N(CH3)2_ads on tungsten (110) by rev-vdW-DF2 => minimum adsorbate–surface N–W distance 2.21 Å, length of the longest C-H bond within the adsorbed species 1.11 Å, C–N bond distance in the adsorbate 1.48 Å